{"compound": "SnZnLi2Te4", "space_group": "I-4, #82", "method": "r²SCAN+rVV10", "bulk modulus [GPa]": 29}
{"compound": "Mn2Ni", "space_group": "Pnma", "method": "DFT-r2SCAN", "bulk modulus [GPa]": 114}
{"compound": "LaFe3(BO3)4", "space_group": "R32", "method": "r²SCAN+U", "bulk modulus [GPa]": 174}
{"compound": "LiSi2N3", "space_group": "Cmc21, #36", "method": "r²SCAN+rVV10", "bulk modulus [GPa]": 171}
{"compound": "Na2SO4-III", "method": "DFT-r2SCAN", "bulk modulus [GPa]": 49, "experiment": "Na2SO4 (thenardite, Fddd): bulk modulus = 43.4 GPa (single crystal, 298 K, adiabatic)"}
{"compound": "AuScGe", "space_group": "P63mc, #186", "method": "DFT-r2SCAN", "bulk modulus [GPa]": 112}
{"compound": "cubic SrRbCl3", "method": "r²SCAN+rVV10", "bulk modulus [GPa]": 24}
{"compound": "CoZrGe2", "space_group": "Pbam, #55", "method": "DFT-r2SCAN", "bulk modulus [GPa]": 143}
{"compound": "Ni2Ti4As3", "space_group": "Amm2, #38", "method": "DFT-r2SCAN", "bulk modulus [GPa]": 165}
{"compound": "chalcopyrite SnBeN2", "method": "DFT-r2SCAN", "bulk modulus [GPa]": 169}
{"compound": "IrMoTi2", "space_group": "Fm-3m, #225", "method": "DFT-r2SCAN", "bulk modulus [GPa]": 221}
{"compound": "As2Se5", "space_group": "P21/c, #14", "method": "DFT-r2SCAN", "bulk modulus [GPa]": 7}
{"compound": "Ca(OH)2", "space_group": "P21/c", "method": "r²SCAN+rVV10", "bulk modulus [GPa]": 59, "experiment": "Ca(OH)2 (P-3m1): bulk modulus = 33 GPa"}
{"compound": "Y2TeSe2", "space_group": "Immm, #71", "method": "r²SCAN+rVV10", "bulk modulus [GPa]": 44}
{"compound": "C6H14N4", "space_group": "P21/c, #14", "method": "r²SCAN+rVV10", "bulk modulus [GPa]": 19}
{"compound": "Zn3Co", "space_group": "P63/mmc, #194", "method": "DFT-r2SCAN", "bulk modulus [GPa]": 118}